DFT results

Compound  Space group  System  Method  Remark  Result
Sc3Pt2Al  Immm  biaxially strained by -1% in the (001) plane  HSE06  -  min. optical phonon freq. at Γ (imag. as negative) 54.84 1/cm
Cs3Rb3H3Br2Cl  Cm  -  PET-MAD-S 1.6 (machine-learned potential)  -  incompressibility 11 GPa
NbZn2Al  P4/mmm  -  r2SCAN+SOC  -  cell volume per atom 15.0 A^3/atom
Ti2Ge  I4/mmm  -  PBEsol+SOC  doubtful: it includes the strain energy of another functional's geometry  ΔHf -0.55 eV/atom
BeTe  P4_2/mnm  -  PBEsol  -  cell volume per atom 23.2 A^3/atom
Sn2SiGe3  P3m1  -  r2SCAN  -  min. optical phonon freq. at Γ (imag. as negative) 44.70 1/cm
Ca3La4O9  R32  -  MACE-MPA-0 (machine-learned potential)  without LO-TO splitting  highest optical phonon frequency at Γ 568 1/cm
TaNiGa  F-43m  biaxially strained by -1% in the (001) plane  optB88-vdW  doubtful: the gap is so narrow that the bands may be crossed or inverted  calculated Eg^dir 0.135 eV